First-principles data

Compound  Symmetry  System  Functional  Result
tetragonal GeHfO₄  P4̄m2  cell parameters taken from HfSnO₄  DFT-PBE  lowest optical phonon at the zone centre (negative if imaginary) -75.51 cm⁻¹
rhombohedral GeTe  -  ε_biax = +2.25% in the (0001) plane  PET-OMAD-S (machine-learned potential)  lowest optical phonon at the zone centre (negative if imaginary) 28.15 cm⁻¹
trigonal C₃Si₂Ti  P3m1  -  PET-OMat-S (machine-learned potential)  lowest optical phonon at the zone centre (negative if imaginary) 67.42 cm⁻¹
hexagonal AgO₂Y  P6₃/mmc  (0001) biaxial strain, ε∥ = +3.6%, ε⊥ = 0  DFT-PBE  lowest optical phonon at the zone centre (negative if imaginary) 38.18 cm⁻¹; mean electronic relative permittivity 4.786; long-wavelength refractive index (mean over directions) 2.188; birefringence (extraordinary less ordinary index) -0.030
wurtzite SeZn  -  -  DFT (LDA)  lowest optical phonon at the zone centre (negative if imaginary) 47.68 cm⁻¹
Ti3VSi2Ge2  Pmmm  -  DFT-PBE  lowest optical phonon at the zone centre (negative if imaginary) 46.88 cm⁻¹
hexagonal AlBaGe  P6̄m2  -  vdW-DF2  lowest optical phonon at the zone centre (negative if imaginary) -74.13 cm⁻¹
orthorhombic CdO₄PbZn  Pmma  -  DFT-PBE  lowest optical phonon at the zone centre (negative if imaginary) 47.90 cm⁻¹
ScAlN2  R-3m  -  DFT-PBEsol  lowest optical phonon at the zone centre (negative if imaginary) 217.1 cm⁻¹; mean electronic relative permittivity 8.111
ZrCoP  P-62m  -  SevenNet-l3i5 (machine-learned potential)  lowest optical phonon at the zone centre (negative if imaginary) 82.97 cm⁻¹
hexagonal SZn  -  -  SevenNet-0 (machine-learned potential)  lowest optical phonon at the zone centre (negative if imaginary) 79.33 cm⁻¹
hexagonal MoS₄Sn  P6̄m2  ε_biax = -2% in the (0001) plane  PBE+D3(BJ)  lowest optical phonon at the zone centre (negative if imaginary) 33.07 cm⁻¹
Ge3Si  P-4m2  +2% uniaxial strain along [001]  DFT-PBEsol  lowest optical phonon at the zone centre (negative if imaginary) 83.07 cm⁻¹
trigonal AsGa₄PSb₂  P3m1  -  DFT-r2SCAN  lowest optical phonon at the zone centre (negative if imaginary) 47.75 cm⁻¹
hexagonal ILa₂Mn₂  P6̄m2  -  PET-OMat-S (machine-learned potential)  lowest optical phonon at the zone centre (negative if imaginary) 24.66 cm⁻¹
tetragonal ILaNaSb  P4/mmm  -  DFT-PBE  lowest optical phonon at the zone centre (negative if imaginary) 25.41 cm⁻¹